Simulation summary

According to HSE03, an Au_Ti center (15-fold site) in Ge3Ti5 (P63/mcm) (on 1 of 20 sublattice sites) has a density of electronic states g(E) within roughly 0.4 eV on either side of the Fermi level of 0.495 states/eV per atom. According to PBEsol, F5PdTl2 (P4/mmm) has a density of electronic states g(E) within roughly 0.4 eV on either side of the Fermi level of 0.111 states/eV per atom. At the PBEsol level, a v_Cu^{0} center (next to 12 Cu) in AlCu7 (Fm-3m) (supercell of 32 atoms) shows a density of electronic states g(E) within roughly 0.4 eV on either side of the Fermi level of 0.298 states/eV per atom. According to SCAN, HgPbSn2Te4 (P2/m) has a density of electronic states g(E) within roughly 0.4 eV on either side of the Fermi level of 0.363 states/eV per atom. According to SCAN, B substituting for N in CaNiCN (P4/nmm) (1 in 8) has a density of electronic states g(E) within roughly 0.4 eV on either side of the Fermi level of 0.321 states/eV per atom. According to r2SCAN+SOC, a B_C center in CN5Ti2W4 (P3m1) (on 1 of 4 sublattice sites) has a density of electronic states g(E) within roughly 0.4 eV on either side of the Fermi level of 0.424 states/eV per atom. At the HSE06 level, Mg5Si3 (Fmmm) shows a density of electronic states g(E) within roughly 0.4 eV on either side of the Fermi level of 0.245 states/eV per atom. According to HSE06, a Mn_Nb center (12-fold site) in Be2Nb3 (P4/mbm) (on 1 of 18 sublattice sites) has a density of electronic states g(E) within roughly 0.4 eV on either side of the Fermi level of 0.657 states/eV per atom. According to BEEF-vdW, a Pd_Pt center in CoPt3Se8 (R-3m) (x_Pd = 8.33%) has a density of electronic states g(E) within roughly 0.4 eV on either side of the Fermi level of 0.404 states/eV per atom. At the HSE06 level, a Pt_Pd center (12-fold site) in Pd3SiSr (C2/m) (on 1 of 18 sublattice sites) shows a density of electronic states g(E) within roughly 0.4 eV on either side of the Fermi level of 0.298 states/eV per atom. At the HSEsol level, CHf2Mg (P63/mmc) shows a density of electronic states g(E) within roughly 0.4 eV on either side of the Fermi level of 0.474 states/eV per atom. According to HSEsol, Zn substituting for Pd in L12 TiPd3 (Pm-3m) (1 in 24) has a density of electronic states g(E) within roughly 0.4 eV on either side of the Fermi level of 0.699 states/eV per atom. At the WC level, a Sn_C center (next to 1 Si and 3 W) in C3Si2W (P3m1) (x_Sn = 16.7%) shows a density of electronic states g(E) within roughly 0.4 eV on either side of the Fermi level of 0.350 states/eV per atom. At the r²SCAN level, a Sc_Ti center in A15 IrTi3 (Pm-3n) (on 1 of 24 sublattice sites) (remark: doubtful: the average over energy may be far from the value at the Fermi level itself, and can even change the other way) shows a density of electronic states g(E) within roughly 0.4 eV on either side of the Fermi level of 1.258 states/eV per atom. At the PBEsol level, a neutral Zn vacancy in Sc4AgCu2Zn (R-3m) (32-atom cell) shows a density of electronic states g(E) within roughly 0.4 eV on either side of the Fermi level of 0.946 states/eV per atom. According to PBEsol, Ti2Co3Ir (R-3m) has a density of electronic states g(E) within roughly 0.4 eV on either side of the Fermi level of 1.409 states/eV per atom. According to PBEsol, Ag2NiAu (Cmmm) has a density of electronic states g(E) within roughly 0.4 eV on either side of the Fermi level of 0.913 states/eV per atom, a Voigt–Reuss–Hill shear modulus of 42.52 GPa, a Hill-averaged Young's modulus of 116.8 GPa, a Hill-averaged Poisson ratio of 0.373, a longitudinal wave speed cL in a polycrystal of 4.027 km s⁻¹ and a shear sound speed (polycrystalline) of 1.812 km s⁻¹. At the HSE06 level, Al8YZr3 (P3m1) shows a density of electronic states g(E) within roughly 0.4 eV on either side of the Fermi level of 0.311 states/eV per atom. At the r²SCAN level, AgZnGa (P3m1) shows a density of electronic states g(E) within roughly 0.4 eV on either side of the Fermi level of 0.318 states/eV per atom. At the optB86b-vdW level, a Cu_Ni center (site 1 of 2) in Al4Ni2PtRu (P4/mmm) (on 1 of 8 sublattice sites) shows a density of electronic states g(E) within roughly 0.4 eV on either side of the Fermi level of 0.378 states/eV per atom. According to LDA, a Pd_Cu center (6-fold site) in CuFeSb (R-3m) (on 1 of 8 sublattice sites) has a density of electronic states g(E) within roughly 0.4 eV on either side of the Fermi level of 0.823 states/eV per atom, a spin polarization near the Fermi level of -39.33 %, a net spin magnetization integrated over the cell of 13.53 Bohr magnetons and a largest single-site spin moment (m_max) of 1.965 Bohr magnetons. At the HISS level, BiHf18Si11 (Amm2) shows a density of electronic states g(E) within roughly 0.4 eV on either side of the Fermi level of 0.432 states/eV per atom. According to optB88-vdW, Y3Ag2Al (C2/m) has a density of electronic states g(E) within roughly 0.4 eV on either side of the Fermi level of 0.845 states/eV per atom. At the PBEsol level, Fe substituting for Mn in MnAl6 (Cmcm) (1 in 4) shows a density of electronic states g(E) within roughly 0.4 eV on either side of the Fermi level of 0.315 states/eV per atom. According to vdW-DF3-opt2, an Au_Ta center in C40 Si2Ta (P6422) (x_Au = 16.7%) has a density of electronic states g(E) within roughly 0.4 eV on either side of the Fermi level of 0.303 states/eV per atom. At the r2SCAN+D3(BJ) level, a Ti_Hf center (site 2 of 2) in Hf2S8SnTa (P3m1) (on 1 of 8 sublattice sites) shows a density of electronic states g(E) within roughly 0.4 eV on either side of the Fermi level of 0.212 states/eV per atom. According to r²SCAN, Ag2Co5Ni3 (P3m1) has a density of electronic states g(E) within roughly 0.4 eV on either side of the Fermi level of 0.757 states/eV per atom, a spin polarization near the Fermi level of -64.50 % and a largest single-site spin moment (m_max) of 1.915 Bohr magnetons. At the HSE06 level, a Mo_Nb center in NbPd2Pt5 (I4/mmm) (on 1 of 5 sublattice sites) shows a density of electronic states g(E) within roughly 0.4 eV on either side of the Fermi level of 0.672 states/eV per atom. At the rVV10 level, a N_Se center (site 5 of 7) in ReSSe7W3 (Pm) (x_N = 7.14%) shows a density of electronic states g(E) within roughly 0.4 eV on either side of the Fermi level of 0.227 states/eV per atom and a largest single-site spin moment (m_max) of 0.000 Bohr magnetons. At the r²SCAN level, a v_C^{0} center (site 3 of 6) in C2TaZr (P3m1) (supercell of 36 atoms) shows a density of electronic states g(E) within roughly 0.4 eV on either side of the Fermi level of 0.227 states/eV per atom. At the HSE06 level, a Va_V^{0} center (11-fold site) in Ga3V5 (Fmmm) (supercell of 32 atoms) shows a density of electronic states g(E) within roughly 0.4 eV on either side of the Fermi level of 0.442 states/eV per atom. According to HSE06, a Va_V^{0} center (next to 2 C and 4 N) in C2N5Ti4V3 (P-1) (supercell of 28 atoms) has a density of electronic states g(E) within roughly 0.4 eV on either side of the Fermi level of 0.241 states/eV per atom.